DFT results

With HSE, we obtain for B1 YN (+1.2% shear strain between [001] and [110]) (remark: without LO-TO splitting) a highest zone-center phonon frequency of 206 cm⁻¹.

Calculations on Cs₂Pd₂PtSe₄ (Fmmm, no. 69) (+0.75% biaxial strain in the (010) plane) with GGA-PBEsol (remark: doubtful) yield a static dielectric constant of 10.6.